* beta-trisilicon tetranitride in P63/m, iron replacing silicon (Fe(Si)), charge +1, spin 5/2, about Cs symmetry, nucleus: N with 2 Si at 1.70 to 1.72 Å and 1 Fe at 1.84 Å, 1.84 Å from the atom with the most spin, mean of 2 alike: PBEsol on HSE06 geometries (remark: a state with opposed spins is lower; not HSE06's ground state; not a gapped ground state in this method) isotropic ¹⁴N hyperfine coupling a 3.36 MHz, axial ¹⁴N hyperfine coupling b (A∥ = a + 2b) 1.03 MHz, quadrupole coupling eQVzz/h of ¹⁴N -0.65 MHz, net spin on the atom (in its Voronoi cell) 0.194 electrons